NbCrGe [P-62m], (10-10) surface, 11.6 Å film by r²SCAN (remark: doubtful) => work function 4.3 eV
orthorhombic AgF2, atomically thin sheet, 2 layers by r²SCAN+rVV10 => work function 7.1 eV
RuCoSi2Sb2 [R3m], (11-20) surface, 6.2 Å film by GGA-PBEsol => work function 4.7 eV
MnO, thin (001)-oriented layer, about 11 Å thick, with Cu for the outermost Mn by LDA => work function 4.9 eV
nisbite (NiSb2), (001)-oriented surface, 9.7 Å film by LDA => work function 4.7 eV
InSb(010) surface [Pmmn], 12.2 Å film by optB86b-vdW => work function 4.4 eV; vs expt.: InSb (zinc blende, F-43m): work function 4.77 eV
TiTa [Cmmm], (010) surface, 13.9 Å film by GGA-PBE => work function 4.5 eV
MgGeO3, (100) film, about 11 Å thick (on the ordered crystal's own axes), with Te for the outermost O by GGA-PBEsol => work function 4.8 eV
WSSe [R3m], atomically thin sheet, 4 layers by LDA (remark: doubtful) => work function 5.8 eV
TaWN2(11-20) surface [P3m1], 6.1 Å film by GGA-PBE => work function 3.9 eV
MoPt(100) surface [Pmma], 11.3 Å film by GGA-PBEsol => work function 4.9 eV
Ta2C(11-20) surface [R-3m], 7.7 Å film by GGA-PBEsol => work function 4.0 eV
WSi2, thin (101)-oriented layer, about 9 Å thick, with Ge for the outermost Si by GGA-PBE => work function 4.8 eV
ordered W0.5Mo0.5Te2 [Pm], atomically thin sheet, 1 layer by PBE+D3(BJ) => work function 4.4 eV
EuGe2-type CaSi2(11-20) surface, 7.7 Å film by GGA-PBE => work function 4.1 eV
Au(001) surface, 10.3 Å film by revPBE+D3(BJ) => work function 5.0 eV; vs expt.: work function 5.47 eV (fcc, single crystal, (001) face)
OsSbSe(001) surface [P2_1/c], 8.9 Å film by GGA-PBEsol => work function 4.7 eV
Ni3Sn(0001) surface [P6_3/mmc], 6.3 Å film by GGA-PBE => work function 4.5 eV
Hf2ZrC3(10-10) surface [P-3m1], 11.4 Å film by optB88-vdW => work function 4.1 eV
Ni(001) surface, 5.3 Å film by GGA-PBE => work function 4.9 eV; vs expt.: work function 5.22 eV ((001) face)
WS2, substitutional arsenic on the sulfur site in a sheet, 7.14% As by GGA-PBE => work function 5.8 eV
hexagonal Laves phase YOs2(10-10) surface, 13.6 Å film by vdW-DF => work function 2.5 eV
Ni6AuCu2Sn3(10-10) surface [P-3m1], 7.3 Å film by GGA-PBE => work function 4.6 eV
Hf3S2Se2Te2 [C2/m], sheet, 1 layer by LDA (remark: doubtful) => work function 5.1 eV